Calculated properties

crystal; symmetry; method; remark; result
tetragonal In2NbTi3; P4/mmm, no. 123; DFT (r2SCAN); -; "plasma frequency 3.14 eV; rms Fermi velocity 3.65 ×10⁵ m/s; resistivity times mean free path 19.3 ×10⁻¹⁶ Ω m²; lowest plasma frequency 1.21 eV; highest plasma frequency 3.75 eV; resistivity times mean free path along best axis 13.7 ×10⁻¹⁶ Ω m²"
hexagonal As2GaTi6; P-62m, no. 189; DFT (r2SCAN); -; "unscreened plasma energy of free electrons 2.15 eV; least unscreened plasma energy over polarisations 1.55 eV; lowest plasmon 18.45 eV; plasmonic quality −ε1/ε2 at 633 nm 0.40; sunlight absorbed by an opaque piece 44 %; daylight through a 10 nm film 33 %"
tetragonal Al15AuGa4La5; I4mm, no. 107; DFT (r2SCAN); -; "electrons per atom (filled shells, La 5d) 2.2; band centre from the Fermi level (filled shells, La 5d) -2.48 eV; electrons per atom (filled shells, La 4f) 0.2; band centre from the Fermi level (filled shells, La 4f) -1.45 eV; electrons per atom (filled shells, Au 5d) 9.5; band centre from the Fermi level (filled shells, Au 5d) -5.92 eV"
trigonal NbRuTa; P3m1, no. 156; DFT (r2SCAN); -; volume 16.3 Å³/atom
orthorhombic AgO3Ru; Pmmm, no. 47; DFT (r2SCAN); -; "plasma frequency 2.92 eV; rms Fermi velocity 2.90 ×10⁵ m/s; resistivity times mean free path 17.8 ×10⁻¹⁶ Ω m²; lowest plasma frequency 2.63 eV; highest plasma frequency 3.41 eV; resistivity times mean free path along best axis 15.1 ×10⁻¹⁶ Ω m²"
cubic Fe5Si3; Im-3m, no. 229; DFT (r2SCAN); -; "interband ε2 (3 eV) 18; interband ε2 (5 eV) 8.0"
orthorhombic C2LiN4Sc; Pbcn, no. 60; DFT (r2SCAN); -; "mean Bader charge (Li) 0.91 e; mean Bader charge (Sc) 2.08 e; mean Bader charge (C) 1.80 e; mean Bader charge (N) -1.65 e"
orthorhombic C2FeNp; Amm2, no. 38; DFT (r2SCAN); -; "plasma frequency 1.63 eV; rms Fermi velocity 1.43 ×10⁵ m/s; resistivity times mean free path 28.9 ×10⁻¹⁶ Ω m²; lowest plasma frequency 1.35 eV; highest plasma frequency 1.94 eV; resistivity times mean free path along best axis 20.8 ×10⁻¹⁶ Ω m²"
Ba3Pt2Sb4; C2/m; r²SCAN+rVV10; -; states at Fermi level with spin-orbit coupling 0.38 per eV per atom
cubic IrRhTi2; Fm-3m, no. 225; DFT (r2SCAN); -; "electrons per atom (filled shells, Ti 3d) 2.8; band centre from the Fermi level (filled shells, Ti 3d) -3.07 eV; electrons per atom (filled shells, Rh 4d) 8.3; band centre from the Fermi level (filled shells, Rh 4d) -3.54 eV; electrons per atom (filled shells, Ir 5d) 8.0; band centre from the Fermi level (filled shells, Ir 5d) -4.05 eV"
orthorhombic S3Sc4; Cmmm, no. 65; DFT (r2SCAN); metallic, and in good metals electrons carry most of the heat; "electronic thermal conductivity by Wiedemann Franz at 300 K 15 W/(m K); bulk over shear modulus 1.71; longitudinal sound speed 6.95 km/s; transverse sound speed 3.98 km/s; mean sound speed 4.42 km/s; Debye temperature 492 K; minimum lattice thermal conductivity 1.2 W/(m K)"
tetragonal FeIrZr2; P4/mmm, no. 123; DFT (r2SCAN); -; "electrons per atom (filled shells, Zr 4d) 3.1; band centre from the Fermi level (filled shells, Zr 4d) -2.69 eV; electrons per atom (filled shells, Fe 3d) 6.9; band centre from the Fermi level (filled shells, Fe 3d) -1.77 eV; electrons per atom (filled shells, Ir 5d) 8.0; band centre from the Fermi level (filled shells, Ir 5d) -3.44 eV"